LAK on r2SCAN geometries predicts that an O atom (bonded to 1 In and 2 Ga; 2.78 Å from the defect) at an O vacancy (charge 0; the missing O was bonded to 1 Ga and 3 Zn; nearest metals Ga at 1.5 Å, Zn at 1.5 Å, Zn at 2.6 Å, Zn at 2.7 Å and Ga at 3.6 Å) in amorphous InGaZnO4 (remark: such values missed their lab check; a learned potential made the glass) has a ¹⁷O quadrupolar coupling constant C_Q of 5.07 MHz.